According to MACE-MPA-0 (machine-learned potential), ScGaAl₂O₆ (No. 146) (remark: without LO-TO splitting) has an ω_max(Γ) of 684 1/cm.

At the PW91 level, a two-dimensional (2D) nanosheet of WSeTe (+6% uniaxial strain along a shortest lattice vector) (remark: doubtful) shows a D(E) averaged from about 0.2 eV below to about 0.2 eV above E_F of 0.119 states/eV per atom.